| compound | space group | system | functional | remark | result |
|---|---|---|---|---|---|
| Sc3GeTe2 | Fddd | - | PET-OMAD-S (machine-learned potential) | - | enthalpy of formation -1.18 eV atom⁻¹ |
| PtCo8RhNi | Cm | - | hybrid DFT (HSE06) | doubtful: the run may have ended in a false, metastable or unconverged electronic or spin state | electronic DOS in a window of about ±0.4 eV centered on the Fermi energy 0.335 states/eV per atom; spin polarization ratio near the Fermi energy -35.76 %; maximum local spin moment 2.252 μ_B |
| Al9Ni2Sr | P6/mmm | neutral vacancy on the Al sublattice (10-fold site), supercell of 24 atoms | hybrid DFT (HSE06) | - | electronic DOS in a window of about ±0.4 eV centered on the Fermi energy 0.216 states/eV per atom |
| Bi3AsSe3 | P21/m | (010) surface, 10.5 Å film | vdW-DF3-opt1 | - | IP 4.94 eV |
| rock-salt CaTe | Fm-3m | - | DFT (r2SCAN) | - | polycrystalline longitudinal sound velocity 4.204 km/s; isotropic aggregate V_S 2.488 km/s; Debye characteristic temperature from elastic data 256.8 K |
| Ni3Si4 | C2/m | (010) surface, 3.6 Å film | DFT (r2SCAN) | - | average nearest-neighbor distance ⟨d_NN⟩ 2.279 Å; film thickness measured between the outermost atomic centers 2.575 Å; min. internuclear distance 2.261 Å |
| LiSrP | P4/nmm | neutral Sr vacancy, 24-atom cell | DFT (r2SCAN) | - | average outward displacement of the defect's nearest neighbors -0.072 Å; maximum host-atom displacement 0.297 Å |
| ordered Cd0.25Zn0.75Se0.5Te0.5 | R3m | (11-20) surface, 10.5 Å thick film | r²SCAN+D4 | - | surface energy per unit area 0.41 J/m² |
| NaKTeBr6 | P312 | (11-20) surface, 7.3 Å thick film | r²SCAN+rVV10 | - | surface energy per unit area 0.24 J/m² |
| Ga5N2As2Sb | R3m | (11-20) surface, 3.7 Å thick film | r²SCAN+D3(BJ) | - | electron affinity χ 3.56 eV |
| Ru3WTi4 | P4/mmm | (110) surface, 4.3 Å thick film | DFT (r2SCAN) | - | average nearest-neighbor distance ⟨d_NN⟩ 2.496 Å; film thickness measured between the outermost atomic centers 2.293 Å; min. internuclear distance 2.479 Å |
| NbMo3Se6Te2 | P1 | Sb substituting for Se (site 1 of 6), 1 in 12 | DFT (LDA) | doubtful: the average over energy may be far from the value at the Fermi level itself, and can even change the other way | electronic DOS in a window of about ±0.4 eV centered on the Fermi energy 0.455 states/eV per atom |
| ZrTi4Ir | C2/m | (100) surface, 8.1 Å film | rev-vdW-DF2 | - | electronic DOS in a window of about ±0.2 eV centered on the Fermi energy 1.394 states/eV per atom |
| BiBa4TeO | Cmcm | - | DFT (r2SCAN) | - | cell length a 7.382 Å; b 19.20 Å; unit-cell parameter c 7.316 Å |
| Ge2OF4 | Cc | neutral O vacancy, 28-atom cell | r²SCAN+rVV10 | - | average outward displacement of the defect's nearest neighbors -0.291 Å; maximum host-atom displacement 0.433 Å |
| Sn2SiS4 | Cm | - | DFT (PBEsol) | doubtful: it relaxed to a cell whose proportions differ from the given one's by over 8% | enthalpy of formation -0.52 eV atom⁻¹ |
| fergusonite lutetium niobate | - | - | r²SCANh | - | calculated bandgap energy 4.87 eV |
| ordered Sn0.375Si0.625 | P3m1 | neutral vacancy on the Sn sublattice (next to 4 Sn), supercell of 32 atoms | DFT (PBEsol) | doubtful | electronic DOS in a window of about ±0.4 eV centered on the Fermi energy 0.226 states/eV per atom |
| CuIr2Nb | I4/mmm | - | DFT (PBEsol) | - | C33 380.1 GPa; C44 145.8 GPa; Poisson's ratio (Voigt–Reuss–Hill average) 0.322 |
| Al10CuMo | P-1 | neutral Cu on the Al site (next to 10 Al, 1 Cu and 1 Mo), supercell of 36 atoms | hybrid DFT (HSE06) | - | electronic DOS in a window of about ±0.4 eV centered on the Fermi energy 0.391 states/eV per atom |
| TaTi2Si6 | C222 | - | r²SCAN+SOC | - | volume 14.1 A^3/atom |
| CuRhZrSi2 | I-4m2 | (100) surface, 3.7 Å thick film | DFT (r2SCAN) | - | average nearest-neighbor distance ⟨d_NN⟩ 2.345 Å; film thickness measured between the outermost atomic centers 2.864 Å; min. internuclear distance 2.273 Å |
| SnMnY2O6 | R3 | - | DFT (r2SCAN) | - | calculated largest spacing between adjacent energy levels near the Fermi level 1.742 eV; calculated electronic gap between occupied and empty levels 1.742 eV |
| SnLaMg2Ge | I4mm | (100) surface, 11.0 Å thick film | DFT (PBEsol) | - | work function 3.74 eV |